crystal; symmetry; case; method; remark; result; experiment
KHgP; P63/mmc; -; r2SCAN+rVV10; -; mean atomic volume 26.9 Å^3/atom; -
IrTeI; Pmmn; -; HSE; -; calculated bandgap energy 0.00 eV; -
rhombohedral cesium sodium lead oxide Cs3NaPb8O18; R-3m, #166; -; r2SCAN+rVV10; -; "mass per unit volume 6.35 g cm⁻³; atomization energy per atom 3.83 eV atom⁻¹"; -
orthorhombic Ba4SbCl5; Immm, #71; -; GW (G0W0@HSE06); -; calculated bandgap energy 2.82 eV; -
cubic scandium chromium cobalt carbide ScCrCo6C; F-43m, #216; -; GGA-PBE; -; total magnetic moment per atom 0.10 Bohr magnetons per atom; -
hexagonal magnesium zirconium sulfide MgZrS2; P6_3/mmc, #194; no spin; r²SCAN; -; calculated E_g (direct) 1.23 eV; -
monoclinic Rb2FeSO4F2; P2_1/m, #11; -; r2SCAN+U; the magnetic order is undecided; total magnetic moment per atom 0.40 Bohr magnetons per atom; -
tetragonal ordered Cs0.5Li0.5Br; P4/nmm, #129; -; r²SCAN; -; mean atomic volume 33.4 Å^3/atom; -
hexagonal cesium cobalt bromide CsCoBr3; P6_3/mmc, #194; -; r2SCAN+U+rVV10; -; "maximum spin polarization of the current over all directions 0.0 %; largest altermagnetic splitting between spin-up and spin-down bands 0.00 eV; average AM spin splitting 0.000 eV; energy of the lowest non-altermagnetic order relative to the lowest altermagnetic order -0.7 meV per magnetic atom"; -
tetragonal strontium cobalt iridium oxide Sr2CoIrO6; I4/m, #87; -; r²SCAN; -; "maximum local moment m_max 2.80 Bohr magnetons; net magnetization 0.58 T; absolute value of the spin polarization at E_F 100 %; energetic preference for ferromagnetism over the lowest-lying alternative ordering 56 meV per magnetic atom"; -
Ba2BiO3I; P2/m; -; r2SCAN+rVV10; -; mean atomic volume 26.9 Å^3/atom; -
FeRe3O12; Fd-3; -; r2SCAN+U; the magnetic order is undecided; "maximum local moment m_max 4.05 Bohr magnetons; net magnetization 0.16 T"; -
monoclinic copper gold iodide CuAuI2; P2_1/m, #11; -; r2SCAN+rVV10; -; "mass per unit volume 7.48 g cm⁻³; E_hull (compound itself excluded from the hull) 107 meV per atom; atomization energy per atom 2.74 eV atom⁻¹"; -
tetragonal AcOF (actinium oxyfluoride); P4/nmm, #129; -; HSE; -; mean atomic volume 17.9 Å^3/atom; -
PbB2O3F2; P63cm; -; HSE; -; calculated E_g (direct) 7.03 eV; -
monoclinic Be2BPO6; P2_1, #4; -; r²SCAN; -; "mass per unit volume 3.09 g cm⁻³; E_hull (compound itself excluded from the hull) 121 meV per atom; atomization energy per atom 6.00 eV atom⁻¹"; -
MgMn4BeAs4; I-42m; -; HSE; -; calculated bandgap energy 1.21 eV; -
hexagonal chromium palladium arsenide CrPdAs; P-62m, #189; -; GGA-PBE; -; ΔH_f -0.19 eV atom⁻¹; -
spinel zinc thioaluminate; -; -; r²SCAN; -; "mass per unit volume 3.27 g cm⁻³; E_hull (compound itself excluded from the hull) -27 meV per atom; atomization energy per atom 4.13 eV atom⁻¹"; density 3.29 g/cm³ (spinel, calculated from lattice parameter)
rhombohedral Ta2H (ditantalum hydride); R3, #146; -; r²SCAN; -; "mass per unit volume 15.51 g cm⁻³; E_hull (compound itself excluded from the hull) 57 meV per atom; atomization energy per atom 6.21 eV atom⁻¹; total density of states (TDOS) at E_F 0.82 per eV per atom"; -
orthorhombic copper manganese vanadium oxide CuMnVO4; Cmcm, #63; -; r2SCAN+rVV10; -; ΔH_f -2.02 eV atom⁻¹; -
MoKrI3; P63/mmc; -; r2SCAN+rVV10; -; ΔH_f -0.32 eV atom⁻¹; -
orthorhombic intermetallic Mn2CoSn2; Ibam, #72; -; r²SCAN; -; ΔH_f 0.01 eV atom⁻¹; -
tetragonal cesium silver palladium bromide Cs2AgPdBr5; P4/mmm, #123; -; HSE; -; calculated E_g (direct) 1.91 eV; -